Calculated properties

We ran r2SCAN+rVV10 with HSE06 band edges on Cmcm BaCu4S3(010) on Fd-3m Si(111) and found that its hole barrier from BaCu4S3 into Si is 0.0979 eV and its electron barrier from Si into BaCu4S3 is -0.151 eV.
When F-43m AlAs (110)/P4/nmm BiOCl (001) is calculated with r2SCAN+rVV10 with HSE06 band edges, the hole barrier from AlAs into BiOCl is 2.96 eV and the electron barrier from BiOCl into AlAs is 1.58 eV.
When Ibam SiSe2 (010)/F-43m LuNiSb (110) is calculated with r2SCAN+rVV10 with HSE06 band edges, the hole barrier from SiSe2 into LuNiSb is -1.47 eV and the electron barrier from LuNiSb into SiSe2 is 0.838 eV.
When Fm-3m PbSe (100)/Fm-3m NaF (100), coincidence cell 2 is calculated with r2SCAN+rVV10 with HSE06 band edges, the hole barrier from PbSe into NaF is 4.41 eV and the electron barrier from NaF into PbSe is -4.11 eV.
We ran r2SCAN+rVV10 with HSE06 band edges on Fm-3m SrO (100)/Pmc21 AlGaN2 (010) [wurtzite (10-10)] and found that its hole barrier from SrO into AlGaN2 is -0.185 eV and its electron barrier from AlGaN2 into SrO is 0.201 eV.
We ran r2SCAN+rVV10 with HSE06 band edges on P-4m2 InGaAs2 (100) [zincblende (110)]/Pa-3 MgTe2 (110) and found that its hole barrier from InGaAs2 into MgTe2 is 0.407 eV and its electron barrier from MgTe2 into InGaAs2 is -0.776 eV.
When I4/mcm KN3 (112)/Cmc21 Bi2GeO5 (110) is calculated with r2SCAN+rVV10 with HSE06 band edges, the hole barrier from KN3 into Bi2GeO5 is 0.447 eV and the electron barrier from Bi2GeO5 into KN3 is 2.44 eV.
We ran r2SCAN+rVV10 with HSE06 band edges on I4/mmm Ba4As2O (101)/R3m Ga3PO7 (11-20) and found that its hole barrier from Ba4As2O into Ga3PO7 is 3.63 eV and its electron barrier from Ga3PO7 into Ba4As2O is -0.704 eV.